Computed values

| Compound | Space group | Functional | Coefficient of phonon-mediated optical absorption at photon energies slightly above the gap [per cm] | 10 K absorption coefficient for phonon-assisted transitions at hν − Eg = 0.2 eV [per cm] |
|---|---|---|---|---|
| In₂SiCl₆ | Fm-3m | perturbation theory for phonon-assisted absorption (PBEsol, moved to HSE06's band edges) | 73.9 | 20.9 |